First-principles data

1. CdHgSTe (P3m1, #156), -2% (0001) biaxial strain: GGA-PBEsol lowest zone-center optical phonon frequency (negative if imaginary) 19.23 cm⁻¹
2. SnSi5C2Ge4 (Pm, #6), -1.5% (001) biaxial strain: GGA-PBEsol volume per atom 17.3 Å³/atom
3. Cs2TlBiBr6 (Fm-3m): GGA-PBE volume per atom 44.2 Å³/atom
4. Cd2ZnS3 (C2, #5), +2% (001) biaxial strain: HSE06@PBE calculated band gap E_g 2.21 eV
5. RuTaO4 (Cmmm, #65), at a pressure of 5 GPa: GGA-PBEsol net magnetization 0.00 Bohr magnetons per atom
6. Cr3Ga (Pm-3n, #223): GGA-PBE DOS within ~0.2 eV of E_F 0.663 states/eV per atom
7. GeSb2Te4, 2D sheet: LDA VBM depth below vacuum 5.00 eV
8. Ga3PSb2 (I-4m2, #119): GGA-PBEsol volume per atom 25.5 Å³/atom